Computed values

## chalcopyrite AgAlS₂, +2.4% (001) biaxial strain, out-of-plane dimension fixed
PBEsol results
lowest q = 0 optical phonon frequency ν_opt (minus sign if imaginary): 40.27 cm^-1

## CdO (space group Fm-3m)
PBEsol results
density of states within about 0.4 eV of the Fermi energy: 0.303 states/eV per atom

## Cd₃ZnSe₃Te (space group Pm), -1.6% isotropic strain within the (010) plane
r2SCAN results
lowest q = 0 optical phonon frequency ν_opt (minus sign if imaginary): 33.81 cm^-1

## Ag₂Al₂Se₂TeS (space group P1)
HSE06 results
calculated energy gap: 2.33 eV

## CaLa2Zn3 (space group P4/mmm)
HSE06 results
remark: without LO-TO splitting
highest phonon wavenumber at q = 0 (without LO–TO splitting): 162 cm^-1

## Sc₃GaAlN₅ (space group I4mm)
PBEsol results
bulk modulus B: 215 GPa

## B2 FeV, -3% isotropic strain within the (001) plane
HSE06 results
remark: doubtful
density of states within about 0.2 eV of the Fermi energy: 0.424 states/eV per atom
spin polarization near EF: 4.81 %
largest single-site spin moment (m_max): 2.923 μ_B
measured: unstrained FeV (CsCl type, ordered, Pm-3m): ordered moment 1.14 μB (for Fe, approximate, derived from sublattice moments of 80% ordered sample)

## Sr₂CdO₃ (space group Immm)
HSE06 results
remark: doubtful: it includes the strain energy of another functional's geometry
ΔEf: -2.07 eV per atom

## ZrCdAg2 (space group I-4m2)
PBEsol results
ΔEf: -0.08 eV per atom

## BaAlGaTe₄ (space group P4̄2m)
PBEsol results
remark: doubtful
mean electronic dielectric constant ε∞: 8.258
directionally averaged long-wavelength refractive index: 2.874

## CuAg₂C₃N₃Se₃ (space group Cm)
r2SCAN results
harmonic mean of the directional hole effective masses: 0.596 m0
highest Γ-point phonon frequency of the simulation cell: 2202 cm^-1

## Ga₂AlInAs₃Sb (space group Cm), +1% isotropic strain within the (100) plane
PBEsol results
lowest q = 0 optical phonon frequency ν_opt (minus sign if imaginary): 60.29 cm^-1

## TiMo2Ru (space group I4/mmm)
PET-MAD-S 1.6 (machine-learned potential) results
isotropic shear modulus μ (Hill approximation): 85.23 GPa
Hill-averaged Young's modulus: 220.3 GPa
elastic stiffness constant C11: 285.6 GPa
elastic stiffness constant C12: 151.1 GPa
elastic stiffness constant C13: 98.19 GPa
elastic stiffness constant C33: 324.0 GPa

## TaWN₂ (space group P31m)
HSE06 results
ΔEf: -0.60 eV per atom

## Sc₆AlGaSi₄ (space group C2/m), +1.6% (001) biaxial strain, out-of-plane dimension fixed
LDA results
density of states within about 0.4 eV of the Fermi energy: 0.596 states/eV per atom

## BaCdIn₃ (space group I4̄m2), ε_[100] = +2%, uniaxial
HISS results
average volume per atom: 29.6 A^3/atom

## beta-W, +2.4% (110) biaxial strain, out-of-plane dimension fixed
r2SCAN results
density of states within about 0.2 eV of the Fermi energy: 0.305 states/eV per atom
strain energy: 39.31 meV per atom
mean in-plane stress (negative in compression): 15.34 GPa

## H₃SBr (space group R3m), ε_[11̄00] = -1.5%, uniaxial
PBEsol+D4 results
strain energy: 0.231 meV per atom
uniaxial stress (tension positive): -0.339 GPa

## FePt₂Ni₂ (space group C2/m)
r²SCAN+rVV10 results
density of states within about 0.4 eV of the Fermi energy: 1.000 states/eV per atom
spin polarization near EF: -53.31 %
largest single-site spin moment (m_max): 3.110 μ_B

## Ti3Ir2NiAl3 (space group P-62m), +4.5% biaxial strain in the (0001) plane, other dimensions held
PBEsol results
remark: without LO-TO splitting
highest phonon wavenumber at q = 0 (without LO–TO splitting): 309 cm^-1

## ordered HgS₀.₅Se₀.₅ (space group P4̄m2)
PBEsol results
lowest q = 0 optical phonon frequency ν_opt (minus sign if imaginary): 20.29 cm^-1

## CaZn₂Ge₂ (space group C2/m), same cell size and shape as SrZn₂Ge₂
HSE12s results
calculated energy gap: 0.00 eV

## ordered GeS₀.₅Se₁.₅ (space group Cm)
r²SCAN+D3(BJ) results
length of lattice vector a: 11.03 Å
cell length b: 6.060 Å
lattice constant c: 6.154 Å
mass per unit volume: 4.021 g/cm^3
mean NN distance: 2.302 Å
cell angle beta (conventional cell): 123.7 °

## Sc₂HfN₂ (space group Immm)
PBEsol results
density of states within about 0.2 eV of the Fermi energy: 0.505 states/eV per atom
isotropic shear modulus μ (Hill approximation): 110.9 GPa
Hill-averaged Young's modulus: 272.7 GPa
polarization-averaged intraband plasma energy: 4.214 eV
orientation-averaged ρλ product: 12.63 10⁻¹⁶ Ω m²
Poisson's ratio (Hill): 0.230